* zinc-blende ZnS (F-43m), Cl on S's site, charge +1: r2SCAN meta-GGA (remark: such values missed their lab check, which had only other elements) initial-state EB(defective) − EB(pristine) for Zn 2p, averaged over 4 atoms 2.6 Å from the defect center 0.68 eV, initial-state EB(defective) − EB(pristine) for S 2p, averaged over 12 atoms 3.8 Å from the defect center 0.44 eV